Simulation summary

rocksalt NaCl (space group Fm-3m) (constrained to the AgCl lattice) was studied in DFT-r2SCAN, where its calculated minimum direct band gap equals 6.148 eV. Experiment gives unstrained NaCl (Fm-3m) a band gap of 9.1 eV.
Within MACE-MPA-0 (machine-learned potential), wurtzite GaAs (space group P63mc) (uniaxially strained by +1.2% along [0001]) is found to have a strain energy Es of 1.317 meV per atom and a uniaxial stress σ (positive in tension) of 1.467 GPa.
Within DFT-r2SCAN, TiHf3N4 (space group Cmmm) (-2% biaxial strain parallel to (100)) is found to have a calculated bandgap energy of 0.00 eV.
Within RPBE, Ga2S2Se (space group P-3m1) (at 2 gigapascals) is found to have a N(E) within ~0.2 eV of EF of 0.396 states/eV per atom.
ZrCs2F4Cl2 (space group P4/mmm) was studied in DFT-PBE, where its D_calc equals 3.368 g/cc, its mean nearest-neighbour distance equals 2.560 Å, its lattice parameter a equals 4.441 Å and its avg. NN distance at the Cl site (8 neighbors) equals 3.175 Å.
Within GFN1-xTB (tight binding), a sheet of WS2 (-1.5% biaxial strain in its plane) (remark: without LO-TO splitting) is found to have a highest Γ-point phonon frequency of 459 cm⁻¹.
Within DFT-PBEsol, CrSb (space group P63/mmc) (constrained to the CrAs lattice) is found to have a mean nearest-neighbour distance of 2.485 Å and an avg. NN distance at the Sb site (6 neighbors) of 2.485 Å.
Within DFT-PBE, ZrNb3Si4 (space group Pm) is found to have a N(E) within ~0.2 eV of EF of 0.563 states/eV per atom.
Within PW91, Ti3ZrO8 (space group C222) is found to have an electron effective mass m* of 0.65 m0.
Within PET-OMat-S (machine-learned potential), GaPt8Sc2Sb (space group R3m) (at 3 gigapascals) is found to have a volume per atom of 17.7 Å3/atom.
Within mBJ, InLuLa2O6 (space group R3) (remark: doubtful) is found to have a reciprocal of the direction-averaged inverse hole effective mass of 2.702 m0.
Ga2PAs (space group P-4m2) (shear strain of +1.5% between the [110] and [001] directions) was studied in DFT-PBE (remark: doubtful), where its one-third of the trace of the high-frequency dielectric tensor equals 12.83 and its n_avg (long-wavelength limit, mean over directions) equals 3.582.